Crystal; Symmetry; System; Method; Remark; Surface energy σ [J m⁻²]
monoclinic Rb2N2Cl; C2/m, #12; (111)-oriented surface; r2SCAN+rVV10; -; 0.19
tetragonal MgBeTe2; I-42d, #122; (110)-oriented surface; DFT (r2SCAN); -; 0.38
monoclinic BaSn3S4; P21/c, #14; (110)-oriented surface; r2SCAN+rVV10; -; 0.38
Ba2CaGe2N2; P21/m; (11-1) surface; DFT (r2SCAN); -; 0.66
Sr(NO3)2; Pa-3; (111) surface; DFT (r2SCAN); -; 0.26
monoclinic BaGa2As2; P2/m, #10; (110)-oriented surface; DFT (r2SCAN); -; 0.54
trigonal Hf3OsCu2; P-3m1, #164; (10-13)-oriented surface; DFT (r2SCAN); -; 2.05
RbSnP; P63mc; (10-11) surface; r2SCAN+rVV10; may be polar; 0.60
orthorhombic MgCr2Nb2S8; Imm2, #44; (110)-oriented surface; DFT (r2SCAN); -; 0.45
tetragonal Fe4Pd5; I4/mmm, #139; (110)-oriented surface; DFT (r2SCAN); -; 1.81
zircon dysprosium vanadate; -; (310)-oriented surface; r2SCAN+rVV10; -; 1.00
rhombohedral Ag4Sn3Se8; R-3m, #166; (11-26)-oriented surface; r2SCAN+rVV10; -; 0.48
ZnAl2Si; P4/mmm; (221) surface; r2SCAN+rVV10; -; 0.90
Gd3ZnAlS7; P63; (21-31) surface; DFT (r2SCAN); -; 0.72
orthorhombic tungsten monoboride; -; (111)-oriented surface; r2SCAN+rVV10; -; 2.69
triclinic AgOF; P-1, #2; (11-4)-oriented surface; DFT (r2SCAN); -; 0.24
rhombohedral HgNiF6; R-3, #148; (01-15)-oriented surface, spin-unpolarized; r2SCAN+U; perhaps lowered by a distortion; 0.57
DyPtSi; Pnma; (201) surface; DFT (r2SCAN); -; 1.51
rhombohedral Ta7W; R-3m, #166; (01-12)-oriented surface; r2SCAN+rVV10; -; 2.99
orthorhombic LiInSnO4; Imma, #74; (121)-oriented surface; DFT (r2SCAN); -; 1.24
LiNbO3-type zinc metastannate; R3c, #161; (11-20)-oriented surface; DFT-PBEsol; -; 1.42
orthorhombic CaAuSn; Imm2, #44; (031)-oriented surface; DFT (r2SCAN); -; 0.80
tetragonal CdBeO2; I-42d, #122; (102)-oriented surface; DFT (r2SCAN); -; 1.11
ZnScGaO4; P4322; (110) surface; r2SCAN+rVV10; -; 1.45